Computed values

Q: What does optB88-vdW//rev-vdW-DF2 give for the reaction Ni(iPr-dad)2(g) + Al(CH3CH(CH2)CH3)3(g) → NiAl(s) + 8 CH3CCH(g) + 4 HCN(g) + 23/2 H2(g) (iPr-dad: 1,4-diisopropyl-1,4-diazabutadiene) (remark: this method missed its lab check, putting depositions too far uphill)?
A: The ΔE<sub>elec</sub> of reaction is 26.24 eV, the reaction free energy ΔG(T = 200 °C, p<sub>i</sub> = 1 bar for each gas) is 7.31 eV, the reaction free energy ΔG(T = 300 °C, p<sub>i</sub> = 1 bar for each gas) is 4.08 eV and the reaction free energy ΔG(T = 400 °C, p<sub>i</sub> = 1 bar for each gas) is 0.83 eV.

Q: What does rev-vdW-DF2 give for the reaction [RuF5]2(g) + 11/2 SiH3N(CH3)2(g) → Ru2Si3(s) + 5/2 SiF4(g) + 11/2 CH3NCH2(g) + 11 H2(g) (remark: this method missed its lab check, putting depositions too far uphill)?
A: The ΔE<sub>elec</sub> of reaction is -15.26 eV, the reaction free energy ΔG(T = 200 °C, p<sub>i</sub> = 1 bar for each gas) is -23.69 eV, the reaction free energy ΔG(T = 300 °C, p<sub>i</sub> = 1 bar for each gas) is -25.17 eV and the reaction free energy ΔG(T = 400 °C, p<sub>i</sub> = 1 bar for each gas) is -26.67 eV.

Task: estimate the rev-vdW-DF2 result for the reaction Ru(EtCp)2(g) → Ru(s) + 19/2 C(s) + 9/2 CH4(g) (remark: this method missed its lab check, putting depositions too far uphill).
Answer: ΔE<sub>elec</sub> of reaction -4.77 eV, reaction free energy ΔG(T = 200 °C, p<sub>i</sub> = 1 bar for each gas) -7.06 eV, reaction free energy ΔG(T = 300 °C, p<sub>i</sub> = 1 bar for each gas) -7.48 eV and reaction free energy ΔG(T = 400 °C, p<sub>i</sub> = 1 bar for each gas) -7.89 eV

Task: estimate the r2SCAN+rVV10//rev-vdW-DF2 result for the reaction Ni(dmap)2(g) → Ni(s) + 2 CH3N(CH3)CH2C(CH3)O(g) + H2(g) (dmap: 1-dimethylamino-2-propoxide) (remark: this method missed its lab check, putting depositions too far uphill).
Answer: ΔE<sub>elec</sub> of reaction 1.39 eV, reaction free energy ΔG(T = 200 °C, p<sub>i</sub> = 1 bar for each gas) -0.84 eV, reaction free energy ΔG(T = 300 °C, p<sub>i</sub> = 1 bar for each gas) -1.24 eV and reaction free energy ΔG(T = 400 °C, p<sub>i</sub> = 1 bar for each gas) -1.64 eV

Task: estimate the r2SCAN+rVV10//rev-vdW-DF2 result for the reaction TiI4(g) + 4 SiH2Cl2(g) → TiSi2(s) + 2 SiI2(g) + 8 HCl(g) (remark: this method missed its lab check, putting depositions too far uphill).
Answer: ΔE<sub>elec</sub> of reaction 9.75 eV, reaction free energy ΔG(T = 200 °C, p<sub>i</sub> = 1 bar for each gas) 6.42 eV, reaction free energy ΔG(T = 300 °C, p<sub>i</sub> = 1 bar for each gas) 5.77 eV and reaction free energy ΔG(T = 400 °C, p<sub>i</sub> = 1 bar for each gas) 5.12 eV

Task: estimate the RPBE//rev-vdW-DF2 result for the reaction Ti(N(CH3)2)2Cl2(g) + 3/2 [AlI3]2(g) + 7/2 H2(g) → TiAl(s) + 2 AlCl(g) + 2 CH3NCH2(g) + 9 HI(g) (remark: this method missed its lab check, putting depositions too far uphill).
Answer: ΔE<sub>elec</sub> of reaction 14.46 eV, reaction free energy ΔG(T = 200 °C, p<sub>i</sub> = 1 bar for each gas) 8.77 eV, reaction free energy ΔG(T = 300 °C, p<sub>i</sub> = 1 bar for each gas) 7.75 eV and reaction free energy ΔG(T = 400 °C, p<sub>i</sub> = 1 bar for each gas) 6.73 eV

Task: estimate the optB88-vdW//rev-vdW-DF2 result for the reaction 3 Al3Ti(s) + Ti(N(CH3)2)2Cl2(g) → 2 AlN(s) + 4 TiC(s) + 19/3 Al(s) + 1/3 [AlCl3]2(g) + 6 H2(g) (remark: this method missed its lab check, putting depositions too far uphill).
Answer: ΔE<sub>elec</sub> of reaction -6.25 eV, reaction free energy ΔG(T = 200 °C, p<sub>i</sub> = 1 bar for each gas) -10.23 eV, reaction free energy ΔG(T = 300 °C, p<sub>i</sub> = 1 bar for each gas) -10.77 eV and reaction free energy ΔG(T = 400 °C, p<sub>i</sub> = 1 bar for each gas) -11.33 eV

Q: What does RPBE//rev-vdW-DF2 give for the overall reaction MoBr<sub>4</sub>(g) + 2 HCHO(g) → Mo(s) + 2 CO(g) + 4 HBr(g) (remark: this method missed its lab check, putting depositions too far uphill)?
A: The ΔE<sub>elec</sub> of reaction is 1.74 eV, the reaction free energy ΔG(T = 200 °C, p<sub>i</sub> = 1 bar for each gas) is -0.44 eV, the reaction free energy ΔG(T = 300 °C, p<sub>i</sub> = 1 bar for each gas) is -0.82 eV and the reaction free energy ΔG(T = 400 °C, p<sub>i</sub> = 1 bar for each gas) is -1.19 eV.

Task: estimate the rev-vdW-DF2 result for the reaction Rh(C2H4)2(acac)(g) + 1/2 CH3CH2OH(g) → Rh(s) + 3/2 CH2CO(g) + 2 C2H4(g) + C2H2(g) + CO(g) + 5/2 H2(g) (acac: acetylacetonate) (remark: this method missed its lab check, putting depositions too far uphill).
Answer: ΔE<sub>elec</sub> of reaction 6.83 eV, reaction free energy ΔG(T = 200 °C, p<sub>i</sub> = 1 bar for each gas) 1.28 eV, reaction free energy ΔG(T = 300 °C, p<sub>i</sub> = 1 bar for each gas) 0.32 eV and reaction free energy ΔG(T = 400 °C, p<sub>i</sub> = 1 bar for each gas) -0.65 eV

Q: What does optB88-vdW//rev-vdW-DF2 give for the reaction Ru(cymene)(chd)(g) + 43/2 O2(g) → Ru(s) + 16 CO2(g) + 11 H2O(g) (chd: 1,3-cyclohexadiene, cymene: p-cymene) (remark: this method missed its lab check, putting depositions too far uphill)?
A: The ΔE<sub>elec</sub> of reaction is -88.43 eV, the reaction free energy ΔG(T = 200 °C, p<sub>i</sub> = 1 bar for each gas) is -90.76 eV, the reaction free energy ΔG(T = 300 °C, p<sub>i</sub> = 1 bar for each gas) is -91.35 eV and the reaction free energy ΔG(T = 400 °C, p<sub>i</sub> = 1 bar for each gas) is -91.94 eV.

Task: estimate the RPBE//rev-vdW-DF2 result for the reaction 2 Ni(tmeda)Cl2(g) + 4/3 SiH2I2(g) → Ni2Si(s) + 2 tmeda(g) + 1/3 SiCl4(g) + 4/3 I2(g) + 8/3 HCl(g) (tmeda: tetramethylethylenediamine) (remark: this method missed its lab check, putting depositions too far uphill).
Answer: ΔE<sub>elec</sub> of reaction -0.10 eV, reaction free energy ΔG(T = 200 °C, p<sub>i</sub> = 1 bar for each gas) -2.50 eV, reaction free energy ΔG(T = 300 °C, p<sub>i</sub> = 1 bar for each gas) -2.94 eV and reaction free energy ΔG(T = 400 °C, p<sub>i</sub> = 1 bar for each gas) -3.39 eV

Task: estimate the optB88-vdW//rev-vdW-DF2 result for the reaction 4 TiAl(s) + AlCl3(g) → 5/2 TiAl2(s) + 3/2 TiCl2(s) (remark: this method missed its lab check, putting depositions too far uphill).
Answer: ΔE<sub>elec</sub> of reaction -2.23 eV, reaction free energy ΔG(T = 200 °C, p<sub>i</sub> = 1 bar for each gas) -1.05 eV, reaction free energy ΔG(T = 300 °C, p<sub>i</sub> = 1 bar for each gas) -0.82 eV and reaction free energy ΔG(T = 400 °C, p<sub>i</sub> = 1 bar for each gas) -0.59 eV